Simulation summary

PBEsol gives the (110) surface of Co4ZnGa3 (P4/mmm) (6.0 Å film) an average nearest-neighbor distance of 2.410 angstrom, a slab thickness between the outermost nuclei of 4.358 angstrom and a closest atom–atom distance of 2.348 angstrom.